When a neutral interstitial Li atom in cuprite Cu2O (24-atom cell, O-rich) is calculated with DFT-r2SCAN (remark: doubtful), the formation energy E_f is 0.39 eV.